Calculated properties

Compound & System & Theory & Mean distance to the nearest neighbour [Å] & Height between the outermost atoms [Å] & Distance from a replaced site to the nearest atom of the rest of the film [Å] \\
\hline
Ba2 Ga2 Pd1 & (001)-oriented slab, about 11 Å thick, orientation given in the ordered crystal's axes, with indium in place of the outermost gallium & DFT (PBEsol) & 2.937 & 8.428 & 2.785 \\